Calculated properties

## (1 1 0) LaNi$_{3}$Zn$_{2}$ surface (Cmcm), 18.4 Å thin film
r2SCAN results
theoretical energy band gap: 0.00 eV

## Pt$_{6}$AgAu$_{3}$Cu$_{4}$ (P1)
HSE06 results
theoretical energy band gap: 0.00 eV

## (0 0 1) UPO$_{4}$Cl surface (Cmcm), 7.0 Å thin film
PBEsol+SOC results
remark: doubtful: the gap is so narrow that the bands may be crossed or inverted
theoretical energy band gap: 0.05 eV

## (0 1 0) MgHg$_{2}$S$_{3}$ surface (Imm2), 6.1 Å thin film
r2SCAN results
theoretical energy band gap: 1.91 eV